Simulation summary

When the gas-phase dissociative ionization e⁻ + SiBr(OMe)3 → SiBr(OMe)2⁺ + OCH3 + 2 e⁻ is calculated with r²SCAN-D4//ωB97X-D3(BJ) (remark: not checked against measurements), the thermochemical onset at 0 K is 11.58 eV.
We ran B2GP-PLYP-D3(BJ)//ωB97X-D3(BJ) on the gas-phase dissociative electron attachment e⁻ + InMe(nBu) → InMe⁻ + nBu (remark: not checked against measurements) and found that its thermochemical onset at 0 K is 0.76 eV.
We ran CCSD(T)//ωB97X-D3(BJ) on the ionizing collision of an electron with a free RuFCl3 molecule producing RuCl3 + F⁺ + 2e (remark: not checked against measurements; some of this molecule's thresholds have a large triples correction; a ground state's spin is unsure) and found that its thermochemical onset at 0 K is 20.51 eV.
We ran r²SCAN-D4//ωB97X-D3(BJ) on the gas-phase dissociative ionization e⁻ + tBuSH → (CH3)2CSH + CH3⁺ + 2 e⁻ (parent molecule: tert-butanethiol) (remark: not checked against measurements) and found that its thermochemical onset at 0 K is 13.22 eV.
We ran PBE0-D3(BJ)//ωB97X-D3(BJ) on the reaction ZrHCl$_{3}$(g) + e⁻ → ZrCl$_{3}$(g) + H⁻(g) (remark: not checked against measurements) and found that its thermochemical onset at 0 K is 2.21 eV.
When the ionizing collision of an electron with a free AlHFCl molecule producing AlHCl + F⁺ + 2e is calculated with PBE0-D3(BJ)//ωB97X-D3(BJ) (remark: not checked against measurements), the thermochemical onset at 0 K is 23.88 eV.
We ran PBE0-D3(BJ)//ωB97X-D3(BJ) on the gas-phase ion-pair formation e⁻ + TeHI → TeI⁺ + H⁻ + e⁻ (remark: not checked against measurements) and found that its thermochemical onset at 0 K is 10.23 eV.
We ran CCSD(T)//ωB97X-D3(BJ) on the WS⁻ + Cl dissociation channel of electron attachment to an isolated WSCl molecule (remark: not checked against measurements; includes a large, rough spin-orbit shift; a ground state's spin is unsure) and found that its thermochemical onset at 0 K is 3.05 eV.
We ran r²SCAN-D4//ωB97X-D3(BJ) on the gas-phase dissociative ionization e⁻ + Zr(allyl)Cl3 → Zr(allyl)Cl2⁺ + Cl + 2 e⁻ (remark: not checked against measurements) and found that its thermochemical onset at 0 K is 11.35 eV.
When electron-attachment-induced dissociation of gaseous PtBr into Br⁻ and a neutral platinum atom is calculated with r²SCAN-D4//ωB97X-D3(BJ) (remark: not checked against measurements; a ground state's spin is unsure), the thermochemical onset at 0 K is -0.34 eV.
When the gas-phase dipolar dissociation e⁻ + Fe(CO)$_{2}$(NO) → Fe(CO)(NO)⁻ + CO⁺ + e⁻ is calculated with r²SCAN-D4//ωB97X-D3(BJ) (remark: not checked against measurements), the thermochemical onset at 0 K is 14.53 eV.
We ran ωB97M-V//ωB97X-D3(BJ) on the gas-phase dissociative electron attachment e⁻ + Hf(NMe2)3(OH) → Hf(NMe2)2(OH) + NMe2⁻ (remark: not checked against measurements) and found that its thermochemical onset at 0 K is 3.65 eV.